Crystal	Symmetry	System	Theory	Remark	Ordinary weak-field Hall coefficient at 295 K (negative if electron-like) (field along a) [×10⁻¹⁰ m³/C]	Ordinary weak-field Hall coefficient at 295 K (negative if electron-like) (field along b) [×10⁻¹⁰ m³/C]	Ordinary weak-field Hall coefficient at 295 K (negative if electron-like) (field along c) [×10⁻¹⁰ m³/C]	Ordinary weak-field Hall coefficient at 295 K (negative if electron-like) (averaged over directions) [×10⁻¹⁰ m³/C]
LaSn2	Cmmm, #65	r2SCAN-relaxed structure, a < c < b	r2SCAN + spin-orbit coupling + Boltzmann transport with a constant relaxation time	the same calculation in r2SCAN missed its lab check on Hall coefficients for a constant mean free path	5.90	-4.36	3.11	1.55